We ran DFT (r2SCAN) on PdHf2O5 (space group C2) and found that its net spin moment is 0.00 μB per atom.

We ran DFT (r2SCAN) on Ni3AuS4 (space group R-3m) and found that its density is 6.55 g cm⁻³, its ΔE vs. competing phases is 21 meV atom⁻¹, its cohesive energy is 4.05 eV/atom and its density of states at the Fermi energy is 0.37 per eV per atom.

When Be2TeSe (space group I-42d) is calculated with AFQMC on cohesion (against r²SCAN), the ΔE_coh (AFQMC − DFT) is 0.00 eV/atom.

We ran r²SCAN+rVV10 on AgAt (space group Fm-3m) and found that its net spin moment is 0.00 μB per atom.

We ran DFT (r2SCAN) on Fe2Co4AlGe (space group Amm2, #38) and found that its G-modulus is 113 GPa and its Young's modulus (Y) is 286 GPa.

We ran r²SCAN+rVV10 on Si(SO4)2 (space group R-3, #148) and found that its net spin moment is 0.00 μB per atom.

When PtSi2As4 (space group P1, #1) (no spin) is calculated with r²SCAN+rVV10, the computed Eg^dir is 1.33 eV.

When CoTa2O7 (space group P-1, #2) is calculated with r²SCAN+U+rVV10, the average volume per atom is 11.1 A^3/atom.

When LaMnRhO4 (space group P4/nmm, #129) is calculated with r²SCAN+U, the average volume per atom is 12.7 A^3/atom.

We ran DFT (r2SCAN) on FeMo3S8 (space group Pm, #6) and found that its heat of formation is -0.81 eV/atom.

When U2ReIr3 (space group P63/mmc, #194) is calculated with the learned potential PET-OMATPES, at its own relaxed structure and not DFT's, the V0 (MLIP-relaxed structure) is 17.86 A^3/atom, the E_f (MLIP energies, MLIP-relaxed geometries) is -0.557 eV/atom and the formation energy with respect to competing phases, with relaxations and energies from the same ML interatomic potential is 52 meV atom⁻¹.

We ran r²SCAN+rVV10 on Mg2NiP2 (space group I4/mmm, #139) and found that its density is 3.55 g cm⁻³, its ΔE vs. competing phases is 191 meV atom⁻¹, its cohesive energy is 3.65 eV/atom and its density of states at the Fermi energy is 0.42 per eV per atom.

When Li2CuVO4 (space group Pna21) (element: Li) is calculated with r²SCAN+U, the mean binding energy Eb of the Li atoms is 3.80 eV, the average voltage for full Li extraction is 3.80 V, the ΔV/V0 on Li insertion (V0 = volume of the Li-free host) is -9.3 %, the ΔE vs. competing phases (all Li extracted) is 120 meV atom⁻¹ and the specific energy as a positive electrode material in lithium cells is 1060 Wh/kg.

When SmTaON2 (space group Pnma, #62) is calculated with r²SCAN+rVV10, the density is 9.93 g cm⁻³ and the ΔE vs. competing phases is 48 meV atom⁻¹.

When Co3Rh5 (space group C2/m, #12) is calculated with DFT (PBEsol), the density is 11.33 g cm⁻³, the ΔE vs. competing phases is 108 meV atom⁻¹ and the density of states at the Fermi energy is 1.20 per eV per atom.

We ran r²SCAN+rVV10 on SnSi2O5 (space group I41/amd, #141) and found that its density is 4.22 g cm⁻³, its ΔE vs. competing phases is 311 meV atom⁻¹ and its cohesive energy is 5.76 eV/atom.

When YNbF6 (space group Fm-3m, #225) is calculated with DFT (r2SCAN), the average volume per atom is 19.3 A^3/atom.

We ran r²SCAN+rVV10 on ZrRuP2 (space group P63/mmc, #194) and found that its average volume per atom is 16.3 A^3/atom.

We ran hybrid DFT (HSE06) on Ba4Sr2Ir3Ta3O18 (space group P-3m1, #164) and found that its bulk modulus K at the HSE06 level is 194 GPa, its elastic shear modulus μ at the HSE06 level is 96 GPa and its Young's modulus calculated with HSE06 is 247 GPa.

When CaIr5Si3 (space group Pnma) is calculated with DFT (r2SCAN), the average volume per atom is 15.2 A^3/atom.

We ran r²SCAN+U+rVV10 on Bi2Co2O5 (space group I4/mmm, #139) and found that its maximum magnetic moment on an individual atom is 2.39 μ_B, its saturation magnetisation μ_0M_s is 0.00 T and its E(lowest non-FM order) − E(FM) is -59 meV per magnetic atom.

When SbB2O3F3 (space group P1, #1) is calculated with r²SCAN+rVV10, the average volume per atom is 11.8 A^3/atom.

We ran r²SCAN+U on Cu5O4 (space group C2/m) and found that its maximum magnetic moment on an individual atom is 0.63 μ_B, its saturation magnetisation μ_0M_s is 0.00 T and its E(lowest non-FM order) − E(FM) is -24 meV per magnetic atom.

We ran r²SCAN+rVV10 on KScTe2 (space group R-3m, #166) and found that its density is 4.41 g cm⁻³, its ΔE vs. competing phases is -85 meV atom⁻¹ and its cohesive energy is 4.02 eV/atom.

We ran DFT (r2SCAN) on Ta6Co6Si (space group Cm, #8) and found that its density is 13.82 g cm⁻³, its ΔE vs. competing phases is 67 meV atom⁻¹, its cohesive energy is 6.46 eV/atom and its density of states at the Fermi energy is 0.83 per eV per atom.

We ran DFT (r2SCAN) on ZrTi2Ni (space group Cmcm) and found that its net spin moment is 0.00 μB per atom.

When Cs4AgCu(HF2)F7 (space group Pmmm, #47) is calculated with r²SCAN+U+rVV10, the density is 4.63 g cm⁻³ and the ΔE vs. competing phases is 47 meV atom⁻¹.

We ran hybrid DFT (HSE06) on MgZnTe2 (space group I-42d) and found that its computed Eg^dir is 2.72 eV.

When CoC4 (space group P-3m1, #164) is calculated with r²SCAN+rVV10, the density is 4.53 g cm⁻³, the ΔE vs. competing phases is 296 meV atom⁻¹, the cohesive energy is 6.87 eV/atom and the density of states at the Fermi energy is 0.10 per eV per atom.

When AlSn3Sb3 (space group P3m1, #156) is calculated with r²SCAN+rVV10, the heat of formation is -0.06 eV/atom.

When K6Ag6BrF23 (space group Cm, #8) is calculated with DFT (r2SCAN), the computed bandgap is 1.07 eV.

When Li6Tc3N6HF2 (space group P63/mmc, #194) is calculated with hybrid DFT (HSE06), the net spin moment is 0.00 μB per atom.